Simulation summary

Calculations on IrBe2 (Cmcm, orthorhombic) with r²SCAN yield an E_f of -0.61 eV per atom.
Calculations on BaC2O4·H2O (C2/m) with GGA-PBE yield a calculated smallest direct gap of 3.28 eV.
With HSEsol, we obtain for RbKGeF6 (P6_3mc, hexagonal) a calculated band-gap energy of 8.84 eV.
With HSE, we obtain for Ba3Er2O6 (C2/m, monoclinic) (remark: 4f levels left out) a calculated band-gap energy of 3.98 eV.
With r²SCAN, we obtain for Ni3PtH (Pm-3m, cubic) a total magnetic moment per atom of 0.40 μB per atom.
With r2SCAN+U, we obtain for 1T-MnO2 (P-3m1) a total magnetic moment per atom of 1.00 μB per atom.
With r²SCAN, we obtain for CeHgF6 (Pmn2_1, orthorhombic) a total magnetic moment per atom of 0.00 μB per atom.
Calculations on Ti2Be3Si (P6_3/mmc, hexagonal) with r²SCAN yield a total magnetic moment per atom of 0.30 μB per atom.
With PBEsol+DMFT at 600 K with a fixed double counting, we obtain for NiAsSe (P2_13, cubic) a proportion of states on the magnetic ions at the poorer edge of the DMFT band gap, defined as 0 if the gap is absent or set by a broad band of 0.0 %.
Calculations on hexagonal LiCdBO3 with r2SCANh yield a total magnetic moment per atom of 0.00 μB per atom.
With r²SCAN, we obtain for spinel MnFe2O4 (Fd-3m) a mass density of 5.06 g/cm³, an E_hull (compound itself excluded from the hull) of -1 meV/atom, a cohesive energy of 5.21 eV per atom and a density of states at the Fermi level of 0.03 per eV per atom. Experimentally, it has a density of 4.99 g/cm³ (polycrystal, X-ray density).
Calculations on CsAuTe2 (P4/mbm) with r2SCAN+rVV10 yield a calculated band-gap energy of 1.05 eV.